Calculated properties

MgCu2 (space group I4/mmm), -1.5% uniaxial strain along [100] by WC => density of states within about 0.2 eV of the Fermi level 0.308 states/eV per atom, mean Fermi velocity 10.52 10⁵ m/s, uniaxial stress, positive in tension -0.268 GPa
Y2Ni3SbCl (space group R3m) by GGA-PBE => density of states within about 0.2 eV of the Fermi level 0.680 states/eV per atom